First-principles data

| formula | system | functional | remark | result |
|---|---|---|---|---|
| bare Ag(111) | ordered monolayer of the phosphonic acid C11H25O4P (R-PO(OH)2 → RPO3H* + ½ H2, R = 11-hydroxyundecyl), 3.97 molecules per nm², 2 per cell | BEEF-vdW on rev-vdW-DF2 geometries | not checked against measurements | reaction energy per molecule (from the uncoated surface and the gas, negative if favourable) -1.48 eV; work function of the uncoated surface 4.67 eV |
| hydroxylated rutile SnO2(110), with 4.7 terminal OH and 4.7 bridging OH per nm² | ordered monolayer of the silanetriol C10H7F17O3Si (O-H* + R-Si(OH)3 → O-Si(OH)2R* + H2O, R = 1H,1H,2H,2H-perfluorodecyl), 3.11 molecules per nm², 2 per cell | optB88-vdW on rev-vdW-DF2 geometries | not checked against measurements; sensitive to the slab's thickness; the silanes aren't cross-linked | reaction energy per molecule (from the uncoated surface and the gas, negative if favourable) -1.74 eV |